At the r²SCAN level, a (011)-oriented surface of DyMnFe [Imma] shows a vacuum work function of 2.83 eV.

At the r2SCAN+rVV10 level, a (130)-oriented surface of Er2NiIn2Sn4 [Cmmm] (without spin polarization) shows a vacuum work function of 4.30 eV.

At the r2SCAN+rVV10 level, a (041)-oriented surface of NbTe5 [Cmcm] shows a vacuum work function of 4.44 eV.

According to r2SCAN+rVV10, a (01-18)-oriented surface of strontium subnitride [R-3m] has a vacuum work function of 2.68 eV.

At the r²SCAN level, a (221)-oriented surface of Sc3In5 [Cmmm] shows a vacuum work function of 4.02 eV.

At the PBEsol level, a (10-11)-oriented surface of Zr2AlN MAX phase shows a vacuum work function of 3.92 eV.

According to r²SCAN, a (0001)-oriented surface of Pm3Er [P63/mmc] has a vacuum work function of 3.34 eV.

At the r²SCAN level, the (210) surface of RbAu3Ga2 [Pnma] shows a vacuum work function of 3.19 eV.

At the r²SCAN level, a (110)-oriented surface of PdTe5 [P2/m] shows a vacuum work function of 4.85 eV.

At the r2SCAN+rVV10 level, the (110) surface of Y2CuGe3 [Fmmm] shows a vacuum work function of 3.97 eV.

According to r²SCAN, a (311)-oriented surface of Mn2Pd5Au5 [C2/m] has a vacuum work function of 4.89 eV.

According to r²SCAN, a (11-20)-oriented surface of Zr2Ir3In2 [R3m] has a vacuum work function of 4.22 eV.

According to r²SCAN, a (10-11)-oriented surface of Ba3MoN3 [P63/m] has a vacuum work function of 2.11 eV.

At the r²SCAN level, a (301)-oriented surface of RbPt4Sn12 [Im-3] shows a vacuum work function of 3.86 eV.

At the r²SCAN level, a (11-22)-oriented surface of Zr5Sn3N [P63/mcm] shows a vacuum work function of 3.77 eV.

At the r²SCAN level, a (010)-oriented surface of Y3Pd2Si3 [Cmcm] shows a vacuum work function of 3.27 eV.

At the r²SCAN level, a (101)-oriented surface of MnGe2 [I4/mcm] shows a vacuum work function of 4.42 eV.

At the r²SCAN level, a (131)-oriented surface of V2B3 [Cmcm] shows a vacuum work function of 4.68 eV.

At the r²SCAN level, a (11-24)-oriented surface of ScBC [P63/mmc] shows a vacuum work function of 3.15 eV.

According to r²SCAN, a (041)-oriented surface of Hf2NbAl [Cmcm] has a vacuum work function of 3.88 eV.

According to r²SCAN, a (131)-oriented surface of Mg5Cd6 [Cmmm] has a vacuum work function of 3.91 eV.

According to r²SCAN, a (001)-oriented surface of Mn2Ir [Cmcm] has a vacuum work function of 4.30 eV.

According to r²SCAN, a (010)-oriented surface of Mn2CoSn [Imm2] has a vacuum work function of 4.40 eV.

According to r²SCAN, a (111)-oriented surface of CsCrN2 [Fd-3m] has a vacuum work function of 1.86 eV.